- gaseous AsCl2(SH): PBE0-D3(BJ) r$_{min}$(As–Cl), centre to ligand 2.171 angstrom, r$_{max}$(As–Cl), central atom to ligand 2.188 angstrom, distance from the central As to the ligand S atom 2.230 angstrom, IAO charge on the central As 0.70 e, QTAIM atomic charge q(As) at the central atom 1.22 e
- gaseous AsCl2(NCO)⁻, doublet, anion of: dichloro(isocyanato)arsine: ωB97X-D3(BJ) shortest centre–ligand As–Cl bond distance 2.415 angstrom, longest As–Cl distance from the central atom to a ligand 2.490 angstrom, As–N distance 1.852 angstrom, Cl–As–Cl angle 179 degrees, smallest chlorine–arsenic–nitrogen angle 89 degrees, θ$_{max}$(Cl–As–N) 90 degrees
- gaseous AsCl2(NEtMe)⁻, doublet, anion of: dichloro(ethylmethylamino)arsine: ωB97X-D3(BJ) shortest centre–ligand As–Cl bond distance 2.484 angstrom, longest As–Cl distance from the central atom to a ligand 2.536 angstrom, As–N distance 1.825 angstrom, Cl–As–Cl angle 166 degrees, smallest chlorine–arsenic–nitrogen angle 91 degrees, θ$_{max}$(Cl–As–N) 93 degrees